Crystal	Space group	Case	Theory	Remark	Total spin magnetic moment of the cell [Bohr magnetons]	Maximum atom-resolved spin moment [Bohr magnetons]
YN (yttrium mononitride)	P6_3/mmc	C on the N site, 1 in 24	r2SCAN+rVV10	-	1	0.541
ordered InP0.4As0.6	Cm	neutral antisite In on the As sublattice (site 3 of 3), 30-atom cell	LDA	doubtful	0.410	0.102
ordered Sn0.5Ge0.25Si0.25O2	P2	neutral Sn monovacancy (site 1 of 2), 48-atom cell	r2SCAN+D3(BJ)-ATM	-	4	0.685
willemite-II trisilicon tetranitride	-	C on the N site, 6.25% C	GGA-PBE	-	1	0.222